Simulation summary

## LuLa3O6 in R-3
SCAN results
mean electron effective mass: 0.56 m_e

## AlCo2 in P-3m1
r2SCAN+rVV10 results
net magnetic moment: 1.0 μB/atom

## YBe2N2Cl in P-6m2
PBEsol results
mean electron effective mass: 1.04 m_e

## Ir2WTiO8 in Pm
PBE results
density of states within about 0.4 eV of the Fermi level: 0.402 states/eV per atom

## Fe2Sc3Si3 in Cmcm
PBE results
calculated band gap: 0.0 eV

## cubic perovskite AlYO3 in Pm-3m, using the InAlO3 cell parameters
PBE results
mean distance to the nearest neighbour: 2.013 Å
mean distance from the Y site to its 12 nearest neighbours: 2.629 Å

## HfSeTe, atomically thin sheet, in-plane ε_xx = ε_yy = +3.6%
optB88-vdW results
ionization energy: 5.3 eV

## Zr2HfCN2 in P3m1
PET-OMAD-S (machine-learned potential) results
elastic constant C44: 176.3 GPa